Calculated properties

Crystal	Symmetry	System	Functional	Result
vanadium	-	(0001) thin film, approx. thickness 11 Å, Ti instead of the outermost V	DFT (PBEsol)	work function 3.15 eV
Sn4GeSi7	Cm	neutral Sn vacancy (site 4 of 4), 36-atom cell	r2SCAN+SOC	density of states within about 0.4 eV of the Fermi level 0.100 states/eV per atom